{"formula": "Ru(0001), with a quarter layer of O in hcp hollows (2×2)", "case": "MoCl5 adsorbed on a full inhibitor layer of (dimethylamino)trimethylsilane (bound by SiMe3(NMe2) → SiC3H9* + C2H6N*; 1.1 per nm²), less one molecule per cell,, 1.76 nm² cell", "xc": "r2SCAN+rVV10", "d(Cl_ads–Ru_surf), shortest [Å]": 2.42, "d(Mo_ads–Ru_surf), shortest [Å]": 2.76, "d(Mo_ads–O_surf), shortest [Å]": 2.08, "vertical distance of the precursor's Mo above the undisturbed layer's highest heavy atom [Å]": -1.0, "Bader net charge of the adsorbate [e]": -0.86}